DFT results

Calculations on Na2Be2O3 [C2/m] with r2SCAN (remark: without LO-TO splitting) yield a highest-frequency Γ mode without LO–TO splitting of 935 1/cm.